Q: What does r2SCAN ΔSCF on r2SCAN+rVV10 geometries give for an Al atom (bonded to 3 H and N) of gaseous (ethyldimethylamine)trihydridoaluminium (AlH3(NEtMe2)) (isolated molecule) (remark: its lab check passed, but lacked some of these elements; its calibration, in a metal, may not carry over)?
A: The core-level Al 2p3/2 binding energy (from the vacuum level, calibrated to one measured line) is 78.41 eV.